amorphous phase of In-Ga-Zn-O with 3:2:1 cation stoichiometry, O atom (bonded to 4 In; 3.11 Å from the defect) at an O vacancy holding one H (charge -1; as H on metal; the missing O was bonded to 2 In and 1 Ga; nearest metals Ga at 1.9 Å, In at 2.3 Å, In at 2.3 Å, In at 3.3 Å and In at 3.5 Å) | LAK on r2SCAN geometries (remark: such values missed their lab check; a learned potential made the glass; it may ionize in a larger cell; metals trap two of the electrons, and in HSE06 such forms are almost never as stable as charge +1) | C_Q (e²qQ/h) of ¹⁷O 2.20 MHz